Formula; Space group; Functional; Result
K2P3; Fmmm; DD-RSH-CAM; calculated energy band gap 1.90 eV
CrNaOS; I41md; DFT (r2SCAN); "max. atomic moment 2.53 μ_B; J_s 0.64 T; min(E_non-FM) − E_FM 6 meV per magnetic atom"